Computed values

PBEsol predicts that tetragonal (P42/nmc) HfO2 (clamped to the polar phase's (101) plane at +2% biaxial strain, in its own lowest orientation) (remark: not checked against measurements; the tetragonal cell is distorted, and is tetragonal only on average) has a mean optical permittivity of 5.12.
r²SCAN+rVV10//rev-vdW-DF2 predicts that the reaction NH* → H* + N* on Si-terminated Mo3Si(110) (remark: the same calculation in rev-vdW-DF2 missed its lab check) has an activation barrier from the adsorbed reactant of 1.51 eV.
r²SCAN-D4//ωB97X-D3(BJ) gives gaseous ReMe4⁻ (singlet, anion of: tetramethylrhenium) an electronic energy of the triplet relative to the singlet of 0.34 eV.
DD-PBE0 on HSE06 geometries gives Cu on Si's site in α-quartz SiO2 (space group P3221) (charge +1, spin 2, about C2 symmetry, nucleus: O with 2 Si at 1.59 to 1.63 Å, 4.29 Å from the atom with the most spin, mean of 2 alike) (remark: a lower, rearranged state exists) an isotropic ¹⁷O hyperfine coupling a of -1.01 MHz, an axial ¹⁷O hyperfine coupling b (A∥ = a + 2b) of -1.87 MHz, a quadrupole coupling eQVzz/h of ¹⁷O of -5.40 MHz and a net spin on the atom (in its Voronoi cell) of 0.035 electrons.
HISS gives V_O near the a-Al<sub>2</sub>O<sub>3</sub>/a-SiO<sub>2</sub> interface (a-Al<sub>2</sub>O<sub>3</sub> side, 0.6 Å from interface 1, local coordination 1 Al + 1 Si, Fermi level at the valence band maximum of a-Al<sub>2</sub>O<sub>3</sub>, O<sub>2</sub> molecule reference) (remark: one site in one model; a lower structure may be missing; not checked against measurements) a formation energy (charge +2) of -1.02 eV.
RPBE//r²SCAN+rVV10 gives the reaction Ni* + Cl* + H2(g) → NiH* + HCl(g) at a top Ni atom (originally bonded to 5 Cl) on NiCl<sub>2</sub> surface with (10-14) orientation (cell area 1.44 nm²) (remark: not checked against measurements; a state may be metastable) a reaction energy of the ligand's uptake of 1.16 eV.
rev-vdW-DF2 predicts that an adlayer of NiCp on Ni/Si-terminated NiSi(111) (A = 1.16 nm²) (remark: a forced packing, past saturation) has a work function (5.2 per nm²) of 4.63 eV and a mean Bader charge per adsorbate (5.2 per nm²) of -0.29 e.
vdW-DF2 predicts that the CH<sub>2</sub> adsorption complex on clean Ir(111) (coverage 0.98 per nm², reacted: split into CH (on Ir) and H (on Ir), 1 C-H bond opened) (remark: the same calculation in r2SCAN+rVV10 missed its lab check; other products may be lower) has a reactive adsorption energy from the gas (negative if exothermic) of -4.10 eV.
RPBE on r²SCAN geometries predicts that vacancy-mediated tungsten diffusion in Mo<sub>2</sub>N (space group #141) (substitutional on the Mo site, paired with V_Mo) (remark: not checked against measurements; the host's order may not be its lowest; the perfect host can distort, which makes this less sure; the ideal crystal is unstable in this method; a lower path may be missing; activation energies built on it missed their lab check) has a migration barrier (along [100]) of 2.46 eV and a top of the highest hop in which the guest moves (above the lowest guest-vacancy pair) of 2.23 eV.
rev-vdW-DF2 predicts that cyclo[C(CH2CH3)(O)CCCHCHCH] adsorbed on Mo(321) (remark: this method missed its lab check) has a formation energy (against CH4(g), H2O(g) and H2(g)) of 5.08 eV.
rev-vdW-DF2 gives the reaction CH3CC* → CH2CC* + H* on Si-terminated MnP-type RhSi(011) (axes b < a < c) (remark: this method missed its lab check) an activation barrier from the adsorbed reactant of 1.78 eV.
RPBE + Boltzmann transport with electron-phonon scattering predicts that 9R Li (space group R-3m) (remark: the same calculation in r2SCAN missed its lab check on Hall coefficients for a constant mean free path) has an ordinary weak-field Hall coefficient at 295 K (negative if electron-like) (field along a) of -1.35 ×10⁻¹⁰ m³/C, an ordinary weak-field Hall coefficient at 295 K (negative if electron-like) (field along c) of -1.17 ×10⁻¹⁰ m³/C, an ordinary weak-field Hall coefficient at 295 K (negative if electron-like) (averaged over directions) of -1.29 ×10⁻¹⁰ m³/C and a phonon-limited Hall mobility at 295 K (from the means over directions) of 14 cm²/(V s).
PBE0-D3(BJ)/SMD//B3LYP-D4 predicts that the reaction Si(SiH<sub>3</sub>)(OH)F-SiH<sub>3</sub> + F⁻ (Si-Si cleavage, aqueous, Si cluster model) (microsolvated by 3 extra waters, 1 mol/L etchant, associative route) (remark: this method missed its lab check; in ωB97M-V/SMD it lies below a neighboring minimum, so is no barrier from that side) has a Gibbs energy of the first transition state relative to the separated reactants (Si-F forms, 25 °C) of 17.3 kJ/mol.
transition-state theory on r²SCAN+rVV10 predicts that the reaction [C2H5O]* + Ru(EtCp)2 → EtCp* + [C2H5O]Ru(EtCp) (Ru(EtCp)2 = bis(ethylcyclopentadienyl)ruthenium) at a full inhibitor layer of ethanol (bound by EtOH → C2H5O* + ½ H2; 4.7 per nm²), less one molecule per cell, on bare Cu(111) (1.48 nm² cell, gas at 10 Pa) (remark: not checked against measurements; a lower path may exist; an inhibitor lifts off the surface, over an unknown barrier; from a constrained structure, not a true saddle; with estimated vibrations) has a log10 of the prefactor of the reaction from the adsorbed state in s⁻¹ (250 °C) of 13.9 and a log10 of the rate constant of the reaction from the adsorbed state in s⁻¹ (250 °C) of -9.9.
ωB97M-V without VV10//ωB97X-D3(BJ) predicts that gaseous TiF(NH2) (name: amidofluorotitanium) has a dipole moment of 2.62 D.
HSE06 ΔSCF on r²SCAN geometries predicts that an In atom (with a share of the trapped electrons; neighbours O at 2.04, 2.14, 2.32 and 2.46 Å; nearest metal In at 2.84 Å; 3.39 Å from the defect) at interstitial H (charge -1; as a hydroxyl; nearest metals Ga at 2.3 Å, Ga at 2.3 Å, Zn at 2.4 Å, Zn at 2.5 Å and In at 3.2 Å) in amorphous InGaZnO<sub>4</sub> quenched at 270 K/ps (remark: not checked against measurements; a learned potential made the glass; metals trap two of the electrons, and in HSE06 such forms are almost never as stable as charge +1; includes a lasting rearrangement of the glass; without the cell's charged background, about 0.2 eV higher per unit of positive charge) has a core-level In 3d binding-energy shift (relative to its element's mean in the defect-free film) of -0.43 eV.
PBE0-D3(BJ)//ωB97X-D3(BJ) gives the gas-phase electron-impact dissociative ionization e + GeH<sub>3</sub>(NiPr<sub>2</sub>) → GeH<sub>3</sub>⁺ + NiPr<sub>2</sub> + 2e (remark: not checked against measurements) a thermochemical threshold energy at 0 K of 10.80 eV.
LAK + Boltzmann transport with a constant mean free path gives CaCu2Si2 (space group I4/mmm) (r2SCAN structure) (remark: the same calculation in r2SCAN missed its lab check) an ordinary weak-field Hall coefficient at 295 K (negative if electron-like) (field along a) of 1.09 ×10⁻¹⁰ m³/C, an ordinary weak-field Hall coefficient at 295 K (negative if electron-like) (field along c) of -0.066 ×10⁻¹⁰ m³/C and an ordinary weak-field Hall coefficient at 295 K (negative if electron-like) (averaged over directions) of 0.703 ×10⁻¹⁰ m³/C.
rev-vdW-DF2 gives an ordered monolayer of the thiol C11H24S (R-SH → RS* + ½ H2, R = undecyl) on clean tungsten (110) surface (coverage 4.72 molecules nm⁻², 1 per surface cell) a number of gauche bonds in the tails of 0 per cell, a mean number of bonds to the surface of 3 per molecule and a mean bond length from the molecule's S to the surface's W of 2.50 Å.
PBE0-D3(BJ)//ωB97X-D3(BJ) gives gaseous HfCl(NH2) (name: amidochlorohafnium) (remark: not checked against measurements) an anion vertical detachment energy of 0.88 eV.
scalar-relativistic Hartree-Fock gives a pair of neutral C and Ni atoms in vacuum (lowest-lying state found, measured from the free-atom dissociation limit) (remark: not checked against measurements) an interaction energy (0.8 Å apart) of 54.35 eV, an interaction energy (0.9 Å apart) of 32.06 eV, an interaction energy (1 Å apart) of 19.78 eV, an interaction energy (1.1 Å apart) of 12.72 eV, an interaction energy (1.2 Å apart) of 8.561 eV and an interaction energy (1.3 Å apart) of 5.620 eV.
rev-vdW-DF2 predicts that the reaction 2 IrSi(s) + IrCp(CO)2(g) → Ir3Si(s) + SiO2(s) + 23/4 C(s) + 5/4 CH4(g) (remark: this method missed its lab check, putting depositions too far uphill) has an electronic reaction energy of -7.31 eV, a reaction free energy with each gas at 1 bar (200 °C) of -6.77 eV, a reaction free energy with each gas at 1 bar (300 °C) of -6.66 eV and a reaction free energy with each gas at 1 bar (400 °C) of -6.54 eV.
r²SCAN predicts that an O atom (bonded to 2 In and 1 Ga; 3.71 Å from the defect) at interstitial H (charge -1; as a hydroxyl; nearest metals Zn at 2.5 Å, Zn at 2.6 Å, In at 2.7 Å, In at 2.9 Å and Zn at 2.9 Å) in a-InGaZnO (In:Ga:Zn = 2:1:3) (remark: not checked against measurements; a learned potential made the glass; it may ionize in a larger cell; metals trap two of the electrons, and in HSE06 such forms are almost never as stable as charge +1; without the cell's charged background, about 0.2 eV higher per unit of positive charge; with the core hole its sign may differ) has an initial-state O 1s binding-energy shift (relative to its element's mean in the defect-free film) of -0.14 eV and an initial-state O 1s binding-energy shift (relative to the same atom without the defect) of -0.19 eV.
DD-PBE0 predicts that substitutional N at the O site in amorphous In<sub>2</sub>O<sub>3</sub> (O site whose first shell was In at 2.10, 2.18, 2.21 and 2.22 Å, electron chemical potential at the CBM, atomic chemical potentials set by ½N<sub>2</sub> and ½O<sub>2</sub>) (remark: a learned potential made the glass; not checked against measurements, and a related check on crystals missed; one site in one model) has a formation energy (charge +1) of 4.79 eV and a formation energy (charge -1) of 4.06 eV.
LAK ΔSCF on r²SCAN geometries predicts that a Ga atom (neighbours O at 1.80, 1.84, 1.85 and 1.89 Å; nearest metal Ga at 3.01 Å) in amorphous Ga-Zn mixed oxide with a molar Ga-to-Zn ratio of 5:1 (non-defective cell, melt-quench realization 2) (remark: not checked against measurements; a learned potential made the glass) has a core-level Ga 2p binding-energy shift (relative to its element's mean in the defect-free film) of -0.02 eV.
r²SCAN predicts that the point defect W<sub>Ni</sub> in Ni<sub>2</sub>Si (space group #62) (4c Ni position, closest atom Si at 2.32 Å) has a relaxation volume (192-site supercell) of 8.1 Å³, a distance from the defect atom to the nearest Si atom of 2.45 Å, a displacement of the W defect atom from the center of its site of 0.09 Å and a Bader charge of the W defect atom of 0.45 e.
scalar-relativistic r²SCAN predicts that a pair of neutral Fe and Cs atoms in vacuum (lab energies for Cs on stationary Fe, classical scattering off the repulsive wall of the lowest electronic state found) (remark: not checked against measurements) has a nuclear stopping cross section (at 338 eV) of 614 eV Å², a nuclear stopping cross section (at 1014 eV) of 1170 eV Å², a nuclear stopping cross section (at 3380 eV) of 2140 eV Å² and a nuclear stopping cross section (at 10140 eV) of 3390 eV Å².
r²SCAN+rVV10 predicts that polar orthorhombic ZrO<sub>2</sub> with Si substituting for 6.25% of the cations (epitaxially strained to the (111) plane of the polar phase at -1% biaxial strain, in its own lowest-energy orientation, single Zr<sub>30</sub>Si<sub>2</sub>O<sub>64</sub> SQS) (remark: not checked against measurements) has a shortest edge of the pseudocubic cell of 5.035 Å, a middle edge of the pseudocubic cell of 5.043 Å and a longest edge of the pseudocubic cell of 5.278 Å.
DD-RSH-CAM predicts that Ga on Ti's site in rutile TiO2 (space group P42/mnm) (remark: this method missed its lab check on levels) has a zero phonon line (electron capture at charge 0) of 3.16 eV, a relaxation energy (electron capture at charge 0) of 1.54 eV, a mean phonon energy (electron capture at charge 0) of 57 meV, a lower bound on the Huang Rhys factor (electron capture at charge 0) of 27.0, a classical barrier to nonradiative capture (electron capture at charge 0) of 0.42 eV and an emission peak if radiative (electron capture at charge 0) of 1.62 eV.
G₀W₀@r²SCAN + r²SCAN relaxation energies gives a vanadium-for-zirconium substitution in polar orthorhombic ZrO<sub>2</sub> (remark: less sure for a partly filled d or f shell; the host's gap may be too narrow; not converged with the cell's size; not checked against measurements) a transition level above valence band (+1/0) of 2.08 eV.
PBEsol gives polar orthorhombic (Pca21) ZrO2 with Gd on 6.25% of the cation sites and compensating vacancies on 1.56% of the O sites (clamped to the polar phase's (111) plane at +1% biaxial strain, in its own lowest orientation, one quasi-random Zr30Gd2O63 cell) (remark: not checked against measurements) a shortest edge of the pseudocubic cell of 5.095 Å, a middle edge of the pseudocubic cell of 5.137 Å and a longest edge of the pseudocubic cell of 5.281 Å.
ωB97M-V//r²SCAN+rVV10 gives a full inhibitor layer of (dimethylamino)trimethylsilane (bound by SiMe3(NMe2) + H* → SiC3H9* + C2H7N) on OH- and NH-terminated β-Si<sub>3</sub>N<sub>4</sub>(0001) (6.0 OH/nm², 6.0 NH/nm²) (in-plane cell area 1.50 nm², areal density of 2.0 molecules/nm²) (remark: r2SCAN+rVV10 missed its lab check on layers' densities and losses; the slab has a lower form) a mean reaction energy per molecule of -1.10 eV and a reaction energy of putting back the most weakly held molecule of -1.24 eV.